* CA2 (space group C2/c, No. 15): DFT-HSE06 calculated minimum direct band gap 5.82 eV, crystallographic density Dx 2.89 g/cc, energy relative to competing phases -13 meV/atom [experiment: density = 2.91 g/cm³ (293 K)]
* rubidium ozonide (space group P2_1/c, No. 14): DFT-HSE06 calculated minimum direct band gap 3.32 eV, calculated Eg^SOC 3.27 eV